We ran vdW-DF2 on atomic S adsorbed on Ru(0001), with a quarter layer of O in hcp hollows (2×2) (coverage 0.99 per nm²) and found that its shortest bond from adsorbate S to surface Ru is 2.38 Å.